With ωB97X-D3(BJ), we obtain for the gas-phase silylation Cu(iPr-amd) + Si2Cl6 → Cu(SiCl3) + SiCl3N(C(CH3)(NCH(CH3)2))(CH(CH3)2) (iPr-amd: N,N'-diisopropylacetamidinate) a d(Cu-N) for the reacting bond of reactant 1 of 2.02 Å, a Mayer bond order of the reacting Cu-N bond in the first reactant of 0.97, a Hirshfeld atomic charge on copper in reactant 1 of 0.36 e, a length of the Si-Si bond of the second reactant that undergoes reaction of 2.31 Å, a bond order (Mayer) of the second reactant's Si-Si bond involved in the reaction of 0.90 and a net atomic charge of the reacting Si in reactant 2 by Hirshfeld partitioning of 0.24 e. Calculations on an MFM capacitor at V = 0 (film: Pca21 Hf0.5Zr0.5O2 (001), both electrodes: TaN (111) with Ta termination) (thickness 8 cation planes, ordered alloy, NaCl-type TaN strained to the film, abrupt single-domain model, cubic fluorite as the polarization reference, top interface with 1/2 additional O per outermost cation, polarization up (toward the top)) with r2SCAN+rVV10 (remark: not checked against measurements) yield a mean bulk cation–anion polar displacement along the out-of-plane direction of 0.29 Å. With DFT-HSE06, we obtain for Mg on Hf's site next to W on Hf's site in HfZrO4 in Pc (an ordered alloy, in its lowest form at each charge) (remark: the supercell may bias an open shell's anisotropy; it may have changed its form; not checked against measurements) a (-1/-2) charge transition level above the VBM at +2% biaxial strain in the (001) plane of 3.928 eV. With transition-state theory with Eckart tunneling on ωB97M-V//ωB97X-D3(BJ), we obtain for the gas-phase abstraction Mo((CH3)3CN)2Cl2 + CH3 → Mo((CH3)3CN)2Cl + CH3Cl (remark: not checked against measurements) a log10(k∞/cm³ molecule⁻¹ s⁻¹) at 100 °C of -25.2, a log10(k∞/cm³ molecule⁻¹ s⁻¹) at 200 °C of -22.6, a log10(k∞/cm³ molecule⁻¹ s⁻¹) at 300 °C of -20.9 and a log10(k∞/cm³ molecule⁻¹ s⁻¹) at 400 °C of -19.7.